DFT results

| formula | system | method | remark | result |
|---|---|---|---|---|
| CHOH* → COH* + H* on Ru(10$\bar{1}$1) | - | harmonic transition-state theory on RPBE//rev-vdW-DF2 | - | log10 of the backward rate constant in s⁻¹ (300 °C, per site at unit coverages) 1.9 |
| the reaction SiH3I* → SiH3* + I* on Si-terminated C54-TiSi2(111) | - | harmonic transition-state theory on r2SCAN+rVV10//rev-vdW-DF2 | the same calculation in rev-vdW-DF2 missed its lab check on barriers; it probably has a faster way to split | log10 of the backward rate constant in s⁻¹ (300 °C, per site at unit coverages) 3.9; log10 of the reaction probability per collision from the gas (300 °C) -3.0 |
| the reaction SiH2OH* → SiHOH* + H* on W(110) | - | harmonic transition-state theory on r2SCAN+rVV10//rev-vdW-DF2 | the same calculation in rev-vdW-DF2 missed its lab check on barriers | log10 of the backward rate constant in s⁻¹ (300 °C, per site at unit coverages) 8.4 |
| formation of H* and I* from HI* on Si-terminated tetragonal MoSi$_2$(112) precovered with 14.5 × 10¹⁴ O atoms/cm² | 1.24 nm² of surface per periodic cell | harmonic transition-state theory on r2SCAN+rVV10//rev-vdW-DF2 | the same calculation in rev-vdW-DF2 missed its lab check on clean surfaces' barriers; the surface itself rearranges; the layer has a lower arrangement that the search missed; may include a further rebuilding of the surface; the products may have a lower form, or attract | log10 of the backward rate constant in s⁻¹ (300 °C, per site at unit coverages) -0.1 |
| reaction Ti(CH3)Cp2* → TiCp2* + CH3* on Al-terminated Al3Ti(110) | - | harmonic transition-state theory on RPBE//rev-vdW-DF2 | a bond is so stretched that an adsorbate may be little more than its pieces; only an estimate, as no saddle converged | log10 of the backward rate constant in s⁻¹ (300 °C, per site at unit coverages) 11.3 |
| the reaction HCOOH* + F* → HCOO* + HF* on Mo(110) precovered with 10.7 F per nm² | 1.12 nm² cell | harmonic transition-state theory on rev-vdW-DF2 | this method missed its lab check on clean surfaces' barriers; an adsorbed state may be short-lived; the layer rearranges into a higher form than its reference, and a lower one may exist; the layer has a lower arrangement that the search missed | log10 of the backward rate constant in s⁻¹ (300 °C, per site at unit coverages) 10.1 |
| Co(CH$_3$)Cl* + H* → CoCl* + CH$_4$* step on the (110) surface of CoAl with mixed Al/Co termination | - | harmonic transition-state theory on rev-vdW-DF2 | this method missed its lab check on barriers; the program warned about an electronic state; the saddle is only one stage's, and another may be higher; DFT didn't follow the whole path | log10 of the backward rate constant in s⁻¹ (300 °C, per site at unit coverages) 5.0 |
| surface dissociation step SiClI$_2$* + * → SiClI* + I* on Ni/Si-terminated NiSi(111) | - | harmonic transition-state theory on optB88-vdW//rev-vdW-DF2 | the same calculation in rev-vdW-DF2 missed its lab check on barriers; the surface itself rearranges; a bond is so stretched that an adsorbate may be little more than its pieces | log10 of the backward rate constant in s⁻¹ (300 °C, per site at unit coverages) 6.4 |
| elementary step CH$_3$CH$_2$CH$_2$CH$_3$* → CH$_3$CH$_2$CH$_2$CH$_2$* + H* on the Al-terminated (110) surface of γ-TiAl | - | harmonic transition-state theory on rev-vdW-DF2 | this method missed its lab check on barriers; a lower minimum than the products' lies just after the saddle | log10 of the backward rate constant in s⁻¹ (300 °C, per site at unit coverages) 1.8 |
| the reaction SiCl* → Cl* + Si* on Sc/Si-terminated ScSi(010) (axes c < a < b) | - | harmonic transition-state theory on RPBE//rev-vdW-DF2 | the program warned about an electronic state | log10 of the backward rate constant in s⁻¹ (300 °C, per site at unit coverages) 1.2 |
| reaction Ti(N(CH3)2)2(NH2)Cl* → Ti(N(CH3)2)2(NH2)* + Cl* on N/Ti-terminated TiN(100) | - | harmonic transition-state theory on RPBE//rev-vdW-DF2 | a lower minimum than the products' lies just after the saddle | log10 of the backward rate constant in s⁻¹ (300 °C, per site at unit coverages) 13.1 |
| elementary step cyclo[CH(SiH$_3$)CHCHCHCH]* → cyclo[CH(SiH$_2$)CHCHCHCH]* + H* over Si-terminated RhSi(011) (MnP structure, lattice parameters b < a < c) | - | harmonic transition-state theory on r2SCAN+rVV10//rev-vdW-DF2 | the same calculation in rev-vdW-DF2 missed its lab check on barriers; the barrier may be too low, as DFT didn't follow the whole path; it probably has a faster way to split | log10 of the backward rate constant in s⁻¹ (300 °C, per site at unit coverages) 2.7; log10 of the reaction probability per collision from the gas (300 °C) 0.0 |
| the reaction Ru(cyclo[C(CHCH3)CHCHCHCH])* → Ru* + cyclo[C(CHCH3)CHCHCHCH]* on Al-terminated RuAl(100) precovered with 7.4 Al per nm² | 1.07 nm² cell | harmonic transition-state theory on RPBE//rev-vdW-DF2 | an adsorbed state may be short-lived; a lower path, on which other bonds change too, may exist; only an estimate, as no saddle converged | log10 of the backward rate constant in s⁻¹ (300 °C, per site at unit coverages) 7.7 |
| SiH(CH$_3$)$_3$(ads) → SiH(CH$_3$)$_2$(ads) + CH$_3$(ads) on Ir(111) | - | harmonic transition-state theory on RPBE//rev-vdW-DF2 | it probably has a faster way to split | log10 of the backward rate constant in s⁻¹ (300 °C, per site at unit coverages) -4.0; log10 of the reaction probability per collision from the gas (300 °C) -18.7 |
| step Al(Me-amd)Cl$_2$_ads → Al(Me-amd)Cl_ads + Cl_ads over Al/Ni-terminated NiAl(110) | Me-amd: N,N'-dimethylacetamidinate | harmonic transition-state theory on RPBE//rev-vdW-DF2 | the saddle has no imaginary mode on a rigid slab; close to its periodic image, so may depend on the cell's size; DFT didn't follow the whole path | log10 of the backward rate constant in s⁻¹ (300 °C, per site at unit coverages) 13.1; log10 of the reaction probability per collision from the gas (300 °C) -9.1 |
| WOCl$_4$* + SiCl$_3$* → WOCl$_3$* + SiCl$_4$* step on the (112) surface of tetragonal WSi$_2$ with Si termination | - | harmonic transition-state theory on RPBE//rev-vdW-DF2 | the surface itself rearranges; a lower path, on which other bonds change too, may exist; the barrier may be far too high, as the path may not begin at the reactant's lowest pose; further bonds break past the saddle | log10 of the backward rate constant in s⁻¹ (300 °C, per site at unit coverages) -10.0 |